DFT results

* CdAs₂ [I4₁22, No. 98], -1.5% biaxial strain parallel to (110): PBEsol volume 24.2 Å³ per atom
* TaTiSi₂C₄ [P3m1, No. 156]: PBEsol volume 11.9 Å³ per atom
* BaRhAsO₆ [P312, No. 149]: MACE-MPA-0+D3(BJ) (machine-learned potential) volume 14.8 Å³ per atom
* La₅YAu₄Zn₂ [I4mm, No. 107]: MACE-MPA-0 (machine-learned potential) volume 26.3 Å³ per atom
* LuCu₄In [F4̄3m, No. 216]: HSE06 volume 15.5 Å³ per atom
* LiGaGe-type LiZnSb: WC volume 19.8 Å³ per atom
* PNO [I212121]: r2SCAN volume 12.4 Å³ per atom
* ScGeSe₃ [Cmc2₁, No. 36]: rVV10 volume 24.8 Å³ per atom